DFT results

compound  case  functional  remark  core-level Cl 2p3/2 binding-energy shift (relative to Cl bonded to Zr in gaseous ZrCl4, after adding the adsorbate-free surface's work function) [eV]
Si-terminated bare CoSi₂(111) surface (outermost trilayer Si-Co-Si)  Cl atom (bonded to Si and Co of the surface) of reacted ZrCl4 (split into Cl3Zr (on Co and Si) and Cl (on Co and Si)), areal coverage of 0.91 per square nanometer  PBEsol ΔSCF on r²SCAN+rVV10 geometries  not checked against measurements; other products may be lower  -1.90